formula, symmetry, case, theory, result, measured
15R-ZnS, R3m, +2.25% shear strain between [11-20] and [1-100], PBEsol, theoretical smallest direct gap 2.062 eV, "unstrained ZnS (sphalerite, F-43m): band gap = 3.6 eV"
tetragonal MoO₆W, "P4cc, No. 103", -1.6% equibiaxial strain in (001), PBEsol, lattice constant a 5.116 Å; lattice constant c 8.032 Å; density 5.936 g/cm³; mean distance to the nearest neighbour 1.807 Å; shortest distance from W to its first shell of neighbours 1.746 Å; longest distance from W to its first shell of neighbours 1.891 Å, -